Simulation summary

Mg2PbO4 (C2/m, monoclinic) by PBEsol => refractive index n (λ = 193 nm) 2.365, extinction coefficient κ (λ = 193 nm) 0.819, directionally averaged long-wavelength refractive index 2.167
Fr2TeCl6 (Fm-3m, cubic) by PBEsol => refractive index n (λ = 193 nm) 1.435, extinction coefficient κ (λ = 193 nm) 0.133, directionally averaged long-wavelength refractive index 1.845, birefringence n∥ − n⊥ relative to the optic axis 0.000
YAu4Hg2 (I4/mmm, tetragonal) by PBEsol (remark: doubtful: two programs disagree under PBEsol) => refractive index n (λ = 193 nm) 1.000
Fr3NaBrCl3 (Amm2, orthorhombic) by PBEsol => refractive index n (λ = 193 nm) 2.118, extinction coefficient κ (λ = 193 nm) 0.498, directionally averaged long-wavelength refractive index 1.645
SnSb2O6 (C2/c, monoclinic) by PBEsol => refractive index n (λ = 193 nm) 2.095, extinction coefficient κ (λ = 193 nm) 1.080, lowest zone-center optical phonon frequency (negative if imaginary) 63.27 1/cm
Sc2Pt3Pd3 (Pmmm, orthorhombic) by PBEsol (remark: doubtful: two programs disagree under PBEsol) => refractive index n (λ = 193 nm) 1.132
Sr2ZrO2S2 (I4/mmm) by PBEsol => refractive index n (λ = 193 nm) 2.361, extinction coefficient κ (λ = 193 nm) 1.844, directionally averaged long-wavelength refractive index 2.370, birefringence n∥ − n⊥ relative to the optic axis 0.105
CuAlW2O8 (P-3m1) by PBEsol => refractive index n (λ = 193 nm) 2.320, extinction coefficient κ (λ = 193 nm) 0.776, directionally averaged long-wavelength refractive index 2.105
Al2GaN2As (I4mm, tetragonal) by r2SCAN => refractive index n (λ = 193 nm) 1.954, extinction coefficient κ (λ = 193 nm) 2.050
MoCl3 (Pm-3m, cubic), at 1 GPa by r2SCAN => refractive index n (λ = 193 nm) 1.706
Ba2Cu2PAs (P-6m2, hexagonal) by r2SCAN (remark: doubtful: two programs disagree under PBEsol) => refractive index n (λ = 193 nm) 1.494
Cs4Sn2Cl4IBr3 (Amm2, orthorhombic) by HSE06 (remark: doubtful) => refractive index n (λ = 193 nm) 1.725, extinction coefficient κ (λ = 193 nm) 0.841
Fe2Co3Ge (P-3m1, trigonal) by PBEsol => refractive index n (λ = 193 nm) 1.778
Ca2HfGeO6 (I4/m) by r2SCAN (remark: doubtful: two programs disagree under PBEsol) => refractive index n (λ = 193 nm) 3.057, extinction coefficient κ (λ = 193 nm) 0.713
GaVO4 (I41/amd, tetragonal) by PBEsol => refractive index n (λ = 193 nm) 1.703, extinction coefficient κ (λ = 193 nm) 0.980, directionally averaged long-wavelength refractive index 2.170, birefringence n∥ − n⊥ relative to the optic axis 0.000
Cs2PbZn2S4 (C2/m) by PBEsol => refractive index n (λ = 193 nm) 1.994, extinction coefficient κ (λ = 193 nm) 1.504, directionally averaged long-wavelength refractive index 2.414
Sb4S2Se3Te (Pm, monoclinic) by HSE06+D3(BJ) (remark: doubtful) => refractive index n (λ = 193 nm) 0.911
HfPd4Al3 (R-3m) by PBEsol (remark: doubtful: two programs disagree under PBEsol) => refractive index n (λ = 193 nm) 1.802
Sr2HfPtO6 (Fm-3m, cubic), at 10 GPa by PBEsol (remark: doubtful: two programs disagree under PBEsol) => refractive index n (λ = 193 nm) 2.905, extinction coefficient κ (λ = 193 nm) 1.174
MgPb3Se2Te2 (Cmm2) by HSE06 (remark: doubtful) => refractive index n (λ = 193 nm) 1.327
Cs2PtF5 (P4/mmm, tetragonal) by r2SCAN => refractive index n (λ = 193 nm) 1.738, extinction coefficient κ (λ = 193 nm) 0.148
MgHg5SeTe5 (P3m1, trigonal), -0.75% uniaxial strain along [1-100] by r2SCAN => refractive index n (λ = 193 nm) 1.707, extinction coefficient κ (λ = 193 nm) 2.110
Sr2SH2 (I4/mmm, tetragonal) by PBEsol => refractive index n (λ = 193 nm) 1.572, extinction coefficient κ (λ = 193 nm) 1.994, directionally averaged long-wavelength refractive index 2.204, birefringence n∥ − n⊥ relative to the optic axis 0.033
RuCuAl3 (I4mm, tetragonal) by r2SCAN (remark: doubtful: two programs disagree under PBEsol) => refractive index n (λ = 193 nm) 1.588
YGeTaO6 (P312, trigonal) by PBEsol => refractive index n (λ = 193 nm) 2.260, extinction coefficient κ (λ = 193 nm) 0.698, directionally averaged long-wavelength refractive index 2.113, birefringence n∥ − n⊥ relative to the optic axis -0.195
ordered Sn0.5Si0.5C3 (Amm2, orthorhombic), -2% uniaxial strain along [010] by r2SCAN+rVV10 (remark: doubtful: the cells may differ in a second way, such as a distortion that only some of them made, so their differences needn't come from the stated change) => refractive index n (λ = 193 nm) 1.038, extinction coefficient κ (λ = 193 nm) 0.958
AlB3N3P (Amm2, orthorhombic) by PBEsol => refractive index n (λ = 193 nm) 2.550, extinction coefficient κ (λ = 193 nm) 1.494
Sr2HgGe (Fm-3m, cubic) by r2SCAN (remark: doubtful: two programs disagree under PBEsol) => refractive index n (λ = 193 nm) 0.899
D022 Pd3In, +3.6% shear strain between [100] and [001] by r2SCAN (remark: doubtful: two programs disagree under PBEsol) => refractive index n (λ = 193 nm) 1.354
Al4GaN4As (I-4m2, tetragonal), -1.5% uniaxial strain along [001] by MVS => refractive index n (λ = 193 nm) 3.174, extinction coefficient κ (λ = 193 nm) 1.492
MgPd3Cu2 (P-3m1, trigonal), +4.5% biaxial strain in the (10-10) plane by r2SCAN (remark: doubtful: two programs disagree under PBEsol) => refractive index n (λ = 193 nm) 1.028
HfS5 (Cmcm, orthorhombic) by r2SCAN+D3(BJ) => refractive index n (λ = 193 nm) 2.261, extinction coefficient κ (λ = 193 nm) 1.818